Calculated properties

An F atom (bonded to W; one of 3 alike) of intact adsorbed WF6 on hydroxylated monoclinic ZrO₂(-111) surface (4.5 bridging OH/nm²) (θ = 0.75 nm⁻²) was studied in PBEsol ΔSCF on r2SCAN+rVV10 geometries (remark: not checked against measurements; a bond of the surface opens; less sure, as electrons probably drifted into a level that the hole pulls down), where its F 1s binding energy shift relative to F bonded to W in gas-phase WF₆ equals -3.44 eV.
The band of the rock of CH3 bonded to N (mixed with the rock of CH3 bonded to C; the lower in wavenumber of 2 such; 4 modes per cell) at the reacting site after the step O-H* + Hf(NEtMe)4 → O-Hf(NEtMe)3* + HNEtMe on Si(100)-(2×1), with one OH and one H on each dimer, and every OH on the same side of the row (1.2 nm² cell) was studied in r2SCAN+rVV10 (remark: not checked against measurements; the product may have lower forms), where its I_IR per cell (E ⊥ surface) equals 2.6 km/mol.
a slab model of the orthorhombic Pca21 ZrO₂ (010) surface (free-standing, 6 cation layers) (c is the polar axis, 2×1 in-plane supercell, bare, 1 Ge on Zr sites per 54 Å² cell, in the film's middle layers) was studied in r2SCAN+rVV10 (remark: not checked against measurements), where its reaction energy for Ge doping that consumes rutile GeO₂ and yields monoclinic ZrO₂ equals 0.278 eV per Ge and its magnitude of the change in the vacuum-level step ΔE_vac due to doping equals 0.19 eV.
the reaction Si2H6* → 2 SiH3* on Si-terminated tetragonal MoSi2(112) precovered with 19.4 Mo per nm² (1.24 nm² cell) was studied in harmonic transition-state theory on r2SCAN+rVV10//rev-vdW-DF2 (remark: the same calculation in rev-vdW-DF2 missed its lab check on clean surfaces' barriers; the surface itself rearranges; the layer rearranges into a lower form than its reference; an adsorbed state may be short-lived; it may split as it lands; the path may rise further; only an estimate, as no saddle converged; further bonds break past the saddle), where its lg(k_fwd/s⁻¹) at 200 °C equals 10.3, its lg(k_fwd/s⁻¹) at 300 °C equals 10.4 and its lg(k_fwd/s⁻¹) at 400 °C equals 10.5.
Within harmonic transition-state theory on r2SCAN+rVV10//rev-vdW-DF2, dissociation of adsorbed O₂ into 2 adsorbed O atoms on Rh(211) at a Cl precoverage of 5.6 nm⁻² (1.07 nm² of surface per periodic cell) (remark: the same calculation in rev-vdW-DF2 missed its lab check on clean surfaces' barriers; an adsorbed state may be short-lived; the saddle is mainly another motion than the bond's breaking; the slab's lower magnetic state isn't used) is found to have a lg(k_fwd/s⁻¹) at 200 °C of 11.8, a lg(k_fwd/s⁻¹) at 300 °C of 11.9 and a lg(k_fwd/s⁻¹) at 400 °C of 12.1.
Within HSE06, Ga-site Ca in zinc-blende GaP (remark: a charge may not be stable; not checked against measurements) is found to have a (+/0) charge transition level above the VBM of 0.12 eV, a (+/0) charge transition level below the CBM of 2.14 eV, a (0/−) charge transition level above the VBM of 0.35 eV and a (0/−) charge transition level below the CBM of 1.91 eV.
Within PBE0-D3(BJ)/SMD//B3LYP-D4, the aqueous cleavage of the Si-O bond of Si(OH)3-OAs(OH)2 (a cluster model of arsenic-doped oxide) by HF with H3PO4 (microsolvated by 3 additional H2O, c(preassociated etchant) = 1 mol/L, associative path) (remark: this method missed its lab check; the change with temperature is unreliable) is found to have a log10 of the per-bond transition state theory rate in s⁻¹ at 80 °C with 1 M preformed etchant complex of 4.0 and a log10 of the per-bond transition state theory rate in s⁻¹ at 160 °C with 1 M preformed etchant complex of 3.4.
Within rev-vdW-DF2, the band of the skeletal bend at N bonded to two C and Ge (mixed with the Ge-N stretch of N bonded to two C and Ge; motion of the slab's own bonds; one mode per cell) at the reacting site after the step SiMe3(NMe2) → SiMe3* + NMe2* on bare Ge(100), with buckled dimers (p(2×2)) (1.3 nm² cell) (remark: not checked against measurements; the product may have lower forms) is found to have an I_IR per cell (E ⊥ surface) of 1.9 km/mol.
P63mc 4H-SiC with 6.25% Zn occupancy of the Si sublattice (3.0×10²¹ cm⁻³) (neutral dopant superlattice, h site with 4 C nearest neighbors, lattice fixed at the undoped r2SCAN value, 3m site) was studied in r2SCAN (remark: not checked against measurements; another form is close in energy, and other methods may prefer it), where its mean Zn nearest-neighbour bond length equals 2.029 angstrom, its distance from Zn to its closest neighboring atom equals 1.968 angstrom, its longest first-neighbour distance around the zinc atom equals 2.050 angstrom, its distance of Zn from the ideal lattice position equals 0.06 angstrom, its mag. moment/dopant equals 0.42 μB and its average nearest-neighbor distance of the replaced atom in the undoped crystal equals 1.888 angstrom.
Within RPBE//r2SCAN+rVV10, the etch step (*N)HfF3 + HCl(g) → *NH + HfClF3(g) (HCl breaking the last Hf-N back bond; once the site has reacted with 2 HF; Hf in place of the reacting Si atom; the site also has a dative bond to *NH2) on β-Si₃N₄(0001) passivated by 6.0 NH₂ and 6.0 NH per nm² (simulation cell with a 1.50 nm² cross-section parallel to the surface) (remark: r2SCAN+rVV10 missed its lab check on barriers; a higher saddle may lie on the way) is found to have an E_a from the adsorbed state of 1.65 eV, a transition-state energy vs. reactants at infinite separation of 1.16 eV, a reverse barrier from the adsorbed products of 2.04 eV and a highest overall barrier between any state and a later state, with the desorption step counted of 1.65 eV.
Within r2SCAN + T-matrix and Boltzmann transport, the W interstitial in BN (F-43m) (electrically neutral) (remark: this method missed its lab check) is found to have a phononic thermal conductivity at 300 K with 1 × 10¹⁷ defects per cubic centimeter of 802 W m⁻¹ K⁻¹, a phononic thermal conductivity at 300 K with 1 × 10¹⁸ defects per cubic centimeter of 729 W m⁻¹ K⁻¹, a lattice thermal conductivity at 300 K for a defect concentration of 1 × 10¹⁹ cm⁻³ of 464 W m⁻¹ K⁻¹ and a phononic thermal conductivity at 300 K with 1 × 10²⁰ defects per cubic centimeter of 147 W m⁻¹ K⁻¹.
Re on Li's site in ferroelectric LiTaO3 (R3c) was studied in HSE06 (remark: this charge state isn't settled), where its Re–O nearest-neighbour bond length for charge +3 equals 2.02 angstrom, its displacement of Re from the lattice site in charge state +3 equals 0.23 angstrom, its Re–O nearest-neighbour bond length for charge +2 equals 2.05 angstrom, its displacement of Re from the lattice site in charge state +2 equals 0.41 angstrom, its Re–O nearest-neighbour bond length for charge 0 equals 2.13 angstrom and its displacement of Re from the lattice site in charge state 0 equals 0.49 angstrom.
N₂O on alpha-cristobalite SiO₂(101) bearing 4.9 surface F per nm² (undissociated, 0.61 molecules/nm²) was studied in r2SCAN+rVV10, where its shortest adsorbate-surface O(ads)···Si(surf) contact (non-bonded) equals 3.37 angstrom, its largest Δr(N–O) upon adsorption equals 0.004 angstrom and its largest N-N bond length change upon adsorption equals -0.002 angstrom.
Within r2SCAN+rVV10, the band of the O-H stretch of OH bonded to Ga (one mode per cell) at the reacting site before the step O-AlCl2* + H2O → O-AlCl(OH)* + HCl (earlier: AlCl3 monomer binds at O-H and loses Cl as HCl) on amorphous InGaZnO₄ with 6.9 OH/nm² (cell covering 1.2 square nanometres) (remark: one small patch, and a learned potential made the glass) is found to have an average length of the bonds undergoing the stretching vibration of 0.962 angstrom and a Cartesian harmonic force constant k coupling the two atoms along their bond of 50.0 eV/Å².
Within PBEsol on HSE06 geometries, the La-Nb pair (La_Hf–Nb_Hf) in monoclinic HfO₂ (charge +1, spin 1/2, about C1 symmetry, nucleus: La with 7 O at 2.30 to 2.42 Å, part of the defect, 4.38 Å from the atom with the most spin) is found to have a spin-up minus spin-down electron count in the atom's Voronoi cell of 0.027 electrons.
the reaction Ir(CH3C(O)CHC(CH2)O)(CO)2* → Ir(CO)2* + CH3C(O)CHC(CH2)O* on Ir(100) was studied in harmonic transition-state theory on optB88-vdW//rev-vdW-DF2 (remark: the same calculation in rev-vdW-DF2 missed its lab check on barriers; no saddle was found on the path), where its lg(k_fwd/s⁻¹) at 200 °C equals 8.4, its lg(k_fwd/s⁻¹) at 300 °C equals 9.4, its lg(k_fwd/s⁻¹) at 400 °C equals 10.1 and its log10 of the reverse rate constant in s⁻¹ at 300 °C, per site at unit coverages equals 7.8.